Computed values

1. alpha-Al₂O₃, Cl–Hf complex (Cl_O–Hf_Al), charge +1, spin 1/2, about C1 symmetry, nucleus: Hf with 5 O at 2.00 to 2.22 Å and 1 Cl at 2.37 Å, part of the defect and with the most spin: PBEsol on HSE06 geometries Voronoi spin population of the atom 0.579 electrons
2. diamond-cubic Ge, Sb–vacancy pair (E center) (Sb_Ge–v_Ge), at the measured lattice, charge -2, spin 1/2, about Cs symmetry, nucleus: Ge with 4 Ge at 2.45 to 2.46 Å, 4.28 Å from the atom with the most spin, mean of 2 alike: HSE (remark: probably depends on the cell's size) Voronoi spin population of the atom 0.018 electrons, N_s↑ − N_s↓ in the atom's PAW sphere 0.001 electrons, p-orbital spin population in the atom's PAW sphere 0.011 electrons
3. diamond cubic Si (Fd3̄m, No. 227), Zn–Cr complex (Zn_Si–Crᵢ), charge -1, spin 5/2, about C3v symmetry, nucleus: Si with 4 Si at 2.36 Å, 4.53 Å from the atom with the most spin, mean of 3 alike: PBEsol on HSE06 geometries Voronoi spin population of the atom 0.011 electrons
4. β-Si₃N₄, interstitial Rh (Rhᵢ), charge +1, spin 1, about S6 symmetry, nucleus: Rh with 6 N at 2.46 Å and 6 Si at 2.81 Å, part of the defect and with the most spin: r2SCAN on HSE06 geometries Voronoi spin population of the atom 1.599 electrons
5. HfO2 (Pca21), Si on Hf's site next to Ta on Hf's site, charge -2, spin 1/2, about C1 symmetry, nucleus: Hf with 7 O at 2.01 to 2.38 Å, 3.36 Å from the atom with the most spin: HSE (remark: the electron may be partly the host's own) Voronoi spin population of the atom 0.004 electrons, integrated d spin density inside the atomic PAW sphere 0.004 electrons
6. monoclinic ZrO2 (P21/c), Sc on Zr's site next to a vacancy of O, charge +2, spin 1/2, on the O site with 3 Zr at a mean 2.09 Å, about C1 symmetry, nucleus: Zr with 6 O at 2.03 to 2.26 Å, 3.61 Å from the atom with the most spin: DD-PBE0 on HSE06 geometries Voronoi spin population of the atom -0.001 electrons
7. 4H-SiC (P63mc), Cl on C's site next to Ti on Si's site, 4H polytype, charge +1, spin 1, on the quasi-cubic site of C and the quasi-cubic site of Si, about Cs symmetry, nucleus: Ti with 4 C at 1.96 to 2.38 Å, 1 Cl at 2.41 Å and 1 Si at 2.63 Å, part of the defect and with the most spin: DD-PBE0 on HSE06 geometries (remark: the ground state is unsure) Voronoi spin population of the atom 0.717 electrons
8. hexagonal La₂O₃ (P3̄m1, No. 164), N–Zr complex (N_O–Zr_La), charge +1, spin 1/2, on the O site with 6 La at a mean 2.73 Å, about C1 symmetry, nucleus: La with 7 O at 2.35 to 2.79 Å, 4.85 Å from the atom with the most spin: HSE (remark: this charge is never the stable one) Voronoi spin population of the atom 0.002 electrons, p-orbital spin population in the atom's PAW sphere 0.001 electrons
9. zinc-blende GaP (F4̄3m, No. 216), Cd–O complex (Cd_Ga–O_P), charge -1, spin 1/2, about C3v symmetry, nucleus: Ga with 4 P at 2.36 to 2.37 Å, 7.9 Å from the atom with the most spin, mean of 6 alike: r2SCAN on HSE06 geometries (remark: this charge is never the stable one; probably depends on the cell's size) Voronoi spin population of the atom 0.006 electrons
10. α-quartz SiO₂ (P3₂21, No. 154), Al–Ga complex (Al_Si–Ga_Si), charge -1, spin 1/2, about C1 symmetry, nucleus: Si with 4 O at 1.58 to 1.63 Å, 3.67 Å from the atom with the most spin: r2SCAN on HSE06 geometries Voronoi spin population of the atom 0.000 electrons
11. wurtzite AlN (P6₃mc, No. 186), Ge–Ti complex (Ge_Al–Ti_Al), charge -1, spin 1/2, about Cs symmetry, nucleus: Ti with 4 N at 1.88 to 2.20 Å and 1 Ge at 2.62 Å, part of the defect and with the most spin: PBEsol on HSE06 geometries Voronoi spin population of the atom 0.726 electrons
12. zinc-blende GaAs (F4̄3m, No. 216), O–Se complex (O_As–Se_As), charge +1, spin 1/2, about Cs symmetry, nucleus: As with 4 Ga at 2.45 to 2.47 Å, 10.24 Å from the atom with the most spin: HSE (remark: this charge is never the stable one) Voronoi spin population of the atom 0.004 electrons, p-orbital spin population in the atom's PAW sphere 0.002 electrons
13. beta-Ga2O3 (C2/m), Fe on Ga's site next to Zn on Ga's site, charge +2, spin 3, on the Ga site with 4 O at a mean 1.84 Å and the Ga site with 6 O at a mean 2.00 Å, about C1 symmetry, nucleus: Fe with 6 O at 1.78 to 2.16 Å, part of the defect and with the most spin: DD-PBE0 on HSE06 geometries (remark: the ground state is unsure) Voronoi spin population of the atom 3.629 electrons
14. cubic Y₂O₃, F–Zr complex (F_O–Zr_Y), charge +1, spin 1/2, on the Y site with 6 O at a mean 2.28 Å, about C1 symmetry, nucleus: Y with 6 O at 2.24 to 2.33 Å, 3.62 Å from the atom with the most spin: PBEsol on HSE06 geometries Voronoi spin population of the atom 0.070 electrons
15. rutile SnO2 (P42/mnm), Al on Sn's site next to In on Sn's site, charge -1, spin 1/2, about Cs symmetry, nucleus: Sn with 6 O at 2.05 to 2.07 Å, 4.83 Å from the atom with the most spin: DD-PBE0 on HSE06 geometries Voronoi spin population of the atom 0.000 electrons
16. ZrSiO₄ (I4₁/amd, No. 141), F–La complex (F_O–La_Zr), charge -1, spin 1/2, about Cs symmetry, nucleus: Si with 4 O at 1.61 to 1.63 Å, 3.66 Å from the atom with the most spin, mean of 2 alike: DD-PBE0 on HSE06 geometries (remark: this charge is never the stable one) Voronoi spin population of the atom 0.005 electrons